DFT results

When dissociative ionization of gaseous W(C₂H₄)(CO)₅ by electron impact to give W(C₂H₄)(CO)₄ + CO⁺ + 2 e⁻ is calculated with r²SCAN-D4//ωB97X-D3(BJ) (remark: not checked against measurements), the thermodynamic threshold (T = 0 K) is 15.55 eV.

When orthorhombic zirconium disilicide (ZrSi₂) in Cmcm, no. 63 (0.2 at.% excess Si) is calculated with r²SCAN + transition-state theory with r²SCAN vibrations (remark: this method missed its lab check on diffusion in compounds; a lower path may exist), the activation energy for net-transport (non-tracer) diffusion of Zr along the c axis at 300 °C is 4.15 eV, the log10 D_Zr (cm²/s) at 100 °C, ∥ c, net transport, not tracer is -56.6, the log10 D_Zr (cm²/s) at 300 °C, ∥ c, net transport, not tracer is -37.0, the log10 D_Zr (cm²/s) at 400 °C, ∥ c, net transport, not tracer is -31.6, the frequency factor D_0 for net transport of zirconium along c, as distinct from tracer diffusion is 0.3 cm²/s and the activation volume for net-transport (non-tracer) diffusion of Zr along the c axis is 1.14 atomic volumes.